Simulation summary

| compound | space group | case | functional | remark | result |
|---|---|---|---|---|---|
| CsIn3 | I-4m2, No. 119 | -0.5% axial strain in the [001] direction | PBEsol | - | E_strain 0.249 meV/atom; uniaxial stress σ (positive in tension) -0.271 GPa |
| Pb2CdSnS4 | P4mm, No. 99 | (001) plane strained biaxially by +1.5%, remaining dimensions unchanged | BEEF-vdW | - | E_strain 4.005 meV/atom; direction-averaged in-plane stress σ_ip (positive for tension) 1.704 GPa |
| Ta3N5 | Cmcm, No. 63 | ε_biax = +1% in the (100) plane | PBEsol | - | E_strain 2.669 meV/atom; direction-averaged in-plane stress σ_ip (positive for tension) 3.459 GPa |
| monoclinic SrAl2O4 | - | ε_biax = -0.5% in the (100) plane | PBEsol | - | E_strain 0.335 meV/atom; direction-averaged in-plane stress σ_ip (positive for tension) -0.602 GPa |
| C6H8N2O2 | P21/c, No. 14 | ε_biax = -1.2% in the (001) plane | rVV10 | - | E_strain 0.235 meV/atom; direction-averaged in-plane stress σ_ip (positive for tension) -0.389 GPa |
| Mg4La2AuAg | Amm2, No. 38 | (010) plane strained biaxially by +3.6%, remaining dimensions unchanged | PET-MAD-S 1.6 (machine-learned potential) | - | E_strain 20.26 meV/atom; direction-averaged in-plane stress σ_ip (positive for tension) 3.320 GPa |
| GaB4P5 | R3m | -0.5% biaxial strain in the (0001) plane | PET-OMat-S (machine-learned potential) | - | E_strain 0.528 meV/atom; direction-averaged in-plane stress σ_ip (positive for tension) -1.334 GPa |
| In2Al5As6Sb | R3m | +0.75% uniaxial strain along [1-100] | r2SCAN | - | E_strain 0.429 meV/atom; uniaxial stress σ (positive in tension) 0.738 GPa |
| Cd4ZnSTeSe3 | C2 | +2.4% uniaxial strain along [010], other dimensions held | Stillinger-Weber (force field) | - | E_strain 4.226 meV/atom; uniaxial stress σ (positive in tension) 2.053 GPa |
| In3S4 | Fd-3m | +2% biaxial strain in the (001) plane, other dimensions held | PBEsol | doubtful | E_strain 7.131 meV/atom |
| tetragonal LaVO4 | I41/amd, No. 141 | -2% axial strain in the [100] direction | PBEsol | - | E_strain 3.597 meV/atom; uniaxial stress σ (positive in tension) -3.820 GPa |
| Ag9InSn2 | P-6m2 | +1.5% biaxial strain in the (0001) plane | r2SCAN | doubtful | E_strain 3.569 meV/atom |
| PdInF6 | P-1, No. 2 | +2.4% axial strain in the [100] direction | r2SCAN | - | E_strain 0.072 meV/atom; uniaxial stress σ (positive in tension) 0.590 GPa |
| BaGe3Te4 | Pm, No. 6 | ε_biax = +0.75% in the (100) plane | PBEsol | - | E_strain 0.683 meV/atom; direction-averaged in-plane stress σ_ip (positive for tension) 0.481 GPa |
| Na4AlGaF10 | C2/m, No. 12 | applied [100]–[010] shear of +5.4% | PET-OMat-S (machine-learned potential) | - | E_strain 2.043 meV/atom; τ_shear 0.913 GPa |
| Ti4Mo | I4/m, No. 87 | uniaxially strained by +1.5% along [100], zero transverse strain | EAM (force field) | - | E_strain 2.287 meV/atom; uniaxial stress σ (positive in tension) 2.788 GPa |